At the DFT (LDA) level, Mg2Pd2Pt4B (space group I4/mmm) (remark: doubtful: it includes the strain energy of another functional's geometry) shows an energy of mixing from Mg2Pt6B and Mg2Pd6B in the Fm-3m structure of -15.47 meV/atom.